{"compound": "BaAl2ZrO6", "space_group": "Imm2, orthorhombic", "method": "DFT (PBEsol)", "calculated band gap [eV]": 3.26}
{"compound": "MgZn5Se6", "space_group": "R3", "method": "HSE06@PBE", "calculated band gap [eV]": 2.53}
{"compound": "Cd2HgZn3S6", "space_group": "P3m1, trigonal", "system": "lattice fixed to that of Cd2HgZn3Se6", "method": "HSE06@PBE", "calculated band gap [eV]": 1.46}
{"compound": "Nb5Si3", "space_group": "I4/mcm, tetragonal", "method": "LDA (VWN)", "calculated band gap [eV]": 0.00, "experiment": "band gap 0 eV (metallic, no gap)"}
{"compound": "Mg3Cd3Zn2S8", "space_group": "C2/m", "method": "HSE06@PBE", "calculated band gap [eV]": 1.71}
{"compound": "GeZr2O6", "space_group": "C222", "method": "DFT (PBEsol)", "calculated band gap [eV]": 4.49}
{"compound": "ordered Sn0.25Ge0.625Si0.125", "space_group": "C2, monoclinic", "method": "DFT (PBEsol)", "calculated band gap [eV]": 0.00}
{"compound": "LaYGa2O6", "space_group": "P4/mmm, tetragonal", "method": "HSE06@PBE", "calculated band gap [eV]": 4.74}